Calculations on V on Si's site with added H near the interface of nitrided SiO2 on the polar faces of 4H-SiC (3.1 Å from interface 1 into the 4H-SiC, Si-face (0001) 4H-SiC in contact with nitrided SiO2) with TASK (remark: one site in one model; not checked against measurements) yield a +2/+1 trap level above the valence band edge of 4H-SiC of 0.61 eV, a +1/0 trap level above the valence band edge of 4H-SiC of 1.10 eV, a 0/-1 trap level above the valence band edge of 4H-SiC of 1.87 eV and a -1/-2 trap level above the valence band edge of 4H-SiC of 2.18 eV.